DFT results

## Sn2PbO3 (P2_1/m, monoclinic)
SevenNet-l3i5 (machine-learned potential) results
E_f: -1.25 eV per atom

## AlIn5P6 (P-4m2, tetragonal)
DFT-PBE results
remark: doubtful: it includes the strain energy of another functional's geometry
E_f: -0.30 eV per atom

## MoNb7N8 (Pmm2, orthorhombic)
DFT-r2SCAN results
E_f: -1.23 eV per atom

## ordered Sc0.625In0.375N (Pmm2, orthorhombic)
PW91 results
remark: doubtful: it includes the strain energy of another functional's geometry
E_f: -1.08 eV per atom